an isolated slab with 6 metal-atom layers built from bulk ferroelectric Pca21 HfO2 in the (001) orientation (polar axis: c, cell: 1x2 (52 Å²), positive face: F⁻ added, negative face: F replaces O, 3 of each per cell) was studied in one-shot HSE06 on r2SCAN+rVV10 orbitals and geometries (remark: not checked against measurements; it may have no barrier to the lower form; only metastable; the k-mesh can miss a band edge), where its electron affinity of the P+ face measured from the bulk E_C equals 2.22 eV and its bulk-based EA of the negatively polarized surface equals 2.82 eV. an unsupported 8-cation-layer Hf0.5Zr0.5O2 (110) slab cleaved from the monoclinic P21/c phase (ordering: alternating Hf/Zr planes, surface substitution: O → NH, 3 per face per cell, cell area: 38 Å²) was studied in r2SCAN+rVV10 (remark: not checked against measurements; sensitive to the arrangement of H; the k-mesh can miss a band edge), where its E_vac − E_CBM(bulk) averaged over both faces equals 1.08 eV. Within HSE06 on r2SCAN+rVV10 geometries, an isolated slab with 6 metal-atom layers built from bulk ferroelectric Pca21 ZrO2 in the (001) orientation (P along c, adsorption of 1 NH2⁻ on the P+ surface and 1 H⁺ on the P− surface per 27 Å²) (remark: not checked against measurements; sensitive to the arrangement of H; the k-mesh can miss a band edge) is found to have an electron affinity of the P+ face measured from the bulk E_C of 0.67 eV and a bulk-based EA of the negatively polarized surface of 2.01 eV.